Q: What does transition-state theory on ωB97M-V//r2SCAN+rVV10 give for the reaction [CH3O3S]* + HfCp(NMe2)3 → NMe2* + [CH3O3S]Hf(C5H5)(NMe2)2 (HfCp(NMe2)3 = (cyclopentadienyl)tris(dimethylamido)hafnium) at a full inhibitor layer of methanesulfonic acid (bound by MeSO3H + NH2* → CH3SO3* + NH3; 3.4 per nm²), less one molecule per cell, on amorphous Si3N4 film surface with NH2 and NH site densities of 4.3 and 4.3 nm⁻², respectively (1.16 nm² cell, gas at 10 Pa) (remark: not checked against measurements; a higher saddle may lie on the way; an unconfirmed saddle; its edge-sharing tetrahedra may be unusually reactive; one patch of a glass that a learned potential made; the slab has a lower form; with estimated vibrations)?
A: The log10(net TOF / s⁻¹) at 150 °C, without competing reactions is -28.8, the log10(net TOF / s⁻¹) at 250 °C, without competing reactions is -24.2 and the log10(net TOF / s⁻¹) at 350 °C, without competing reactions is -21.0.

Task: estimate the transition-state theory on optB88-vdW//r2SCAN+rVV10 result for the reaction C4H10O3P* + H2 → BuPO3H2 + H* at a full inhibitor layer of butylphosphonic acid (bound by BuPO3H2 + OH* → PC4H10O3* + H2O; 0.7 per nm²) on methylated a-SiO2 (SiOCH model) with 2.8 Si-CH3 and 1.4 OH per nm² (1.45 nm² cell, gas at 10 Pa) (remark: r2SCAN+rVV10 missed its lab check on layers' densities and losses; one patch of a glass that a learned potential made; the slab may have a lower form).
Answer: log10(net TOF / s⁻¹) at 150 °C, without competing reactions -18.2, log10(net TOF / s⁻¹) at 250 °C, without competing reactions -14.3, log10(net TOF / s⁻¹) at 350 °C, without competing reactions -11.7 and log10(net TOF / s⁻¹) at 450 °C, without competing reactions -9.8

Task: estimate the transition-state theory on optB88-vdW//r2SCAN+rVV10 result for the reaction [C5H14NSi]* + SiH(NMe2)3 → NMe2* + [C5H14NSi]SiH(NMe2)2* (SiH(NMe2)3 = tris(dimethylamino)silane) at a full inhibitor layer of (dimethylamino)trimethylsilane (bound by SiMe3(NMe2) → SiC5H14N* + ½ H2; 1.9 per nm²) on bare Ru(0001) (1.57 nm² cell, gas at 10 Pa) (remark: not checked against measurements; from a constrained structure, not a true saddle; the final products' energy is unknown; with estimated vibrations).
Answer: log10(net TOF / s⁻¹) at 150 °C, without competing reactions -46.1, log10(net TOF / s⁻¹) at 250 °C, without competing reactions -38.1 and log10(net TOF / s⁻¹) at 350 °C, without competing reactions -32.6

Task: estimate the transition-state theory on rev-vdW-DF2//r2SCAN+rVV10 result for the reaction triazole → C2H2N3* + H* (by N-H scission; triazole = 1,2,4-triazole) on amorphous Al2O3 with 7.2 OH per nm² (1.11 nm² cell, gas at 10 Pa) (remark: this method missed its lab check on sticking probabilities; includes a surface proton's move; one patch of a glass that a learned potential made; other bonds change too; the product can fall back, so it assumes a further step that takes 1 s; the slab has a lower form; with estimated vibrations).
Answer: log10(net TOF / s⁻¹) at 150 °C, without competing reactions -6.9, log10(net TOF / s⁻¹) at 250 °C, without competing reactions -6.4, log10(net TOF / s⁻¹) at 350 °C, without competing reactions -7.7 and log10(net TOF / s⁻¹) at 450 °C, without competing reactions -8.6

Q: What does transition-state theory on r2SCAN+rVV10 give for the reaction MoO2Cl2 → MoO2Cl2* (between the inhibitors) at a full inhibitor layer of butylamine (bound by BuNH2 → C4H10N* + ½ H2; 5.6 per nm²) on bare TiN(100) surface (1.78 nm² cell, gas at 10 Pa) (remark: not checked against measurements; from a constrained structure, not a true saddle; the top may be a constrained point on the way into the layer; with estimated vibrations)?
A: The log10(net TOF / s⁻¹) at 250 °C, without competing reactions is 2.3, the log10(net TOF / s⁻¹) at 400 °C, without competing reactions is 1.7 and the log10(net TOF / s⁻¹) at 550 °C, without competing reactions is 1.4.

Q: What does transition-state theory on ωB97M-V//r2SCAN+rVV10 give for the reaction O-H* + HfCp2Cl2 → O-Hf(C5H5)2Cl* + HCl (HfCp2Cl2 = dichlorobis(cyclopentadienyl)hafnium) on amorphous HfO2 surface bearing 6.7 OH groups per nm² (1.19 nm² cell, gas at 10 Pa) (remark: r2SCAN+rVV10 missed its lab check on sticking probabilities; one patch of a glass that a learned potential made)?
A: The log10(net TOF / s⁻¹) at 150 °C, without competing reactions is 2.9, the log10(net TOF / s⁻¹) at 250 °C, without competing reactions is 4.0, the log10(net TOF / s⁻¹) at 350 °C, without competing reactions is 3.9 and the log10(net TOF / s⁻¹) at 450 °C, without competing reactions is 3.6.

Task: estimate the transition-state theory on optB88-vdW//r2SCAN+rVV10 result for the reaction [C5H7O2]* + HfCp2Cl2 → Cl* + [C5H7O2]Hf(C5H5)2Cl* (HfCp2Cl2 = dichlorobis(cyclopentadienyl)hafnium) at a full inhibitor layer of acetylacetone (enol) (bound by Hacac → C5H7O2* + ½ H2; 2.7 per nm²) on bare W(110) (1.48 nm² cell, gas at 10 Pa) (remark: not checked against measurements; an unconfirmed saddle; with estimated vibrations).
Answer: log10(net TOF / s⁻¹) at 150 °C, without competing reactions -19.2, log10(net TOF / s⁻¹) at 250 °C, without competing reactions -15.9 and log10(net TOF / s⁻¹) at 350 °C, without competing reactions -14.5

Task: estimate the transition-state theory on optB88-vdW//r2SCAN+rVV10 result for the reaction C5HF6O2* + H2 → Hhfac + H* at a full inhibitor layer of hexafluoroacetylacetone (enol) (bound by Hhfac → C5HO2F6* + ½ H2; 2.7 per nm²) on clean Cu(111) surface (1.48 nm² cell, gas at 10 Pa) (remark: r2SCAN+rVV10 missed its lab check on layers' densities and losses; a lower path may exist).
Answer: log10(net TOF / s⁻¹) at 150 °C, without competing reactions -4.9, log10(net TOF / s⁻¹) at 250 °C, without competing reactions -3.5, log10(net TOF / s⁻¹) at 350 °C, without competing reactions -2.5 and log10(net TOF / s⁻¹) at 450 °C, without competing reactions -1.8

Task: estimate the transition-state theory on r2SCAN+rVV10 result for the reaction O-H* + Hf(NEtMe)4 → O-Hf(NEtMe)3* + HNEtMe (Hf(NEtMe)4 = tetrakis(ethylmethylamido)hafnium) on amorphous MoO3 with 4.1 × 10¹⁴ OH/cm² (model of Mo native oxide) (1.46 nm² cell, gas at 10 Pa) (remark: this method missed its lab check on sticking probabilities; an electron probably moves on adsorption; an upper limit; no saddle was found; one patch of a glass that a learned potential made).
Answer: log10(net TOF / s⁻¹) at 150 °C, without competing reactions 4.1, log10(net TOF / s⁻¹) at 250 °C, without competing reactions 4.1, log10(net TOF / s⁻¹) at 350 °C, without competing reactions 4.0 and log10(net TOF / s⁻¹) at 450 °C, without competing reactions 4.0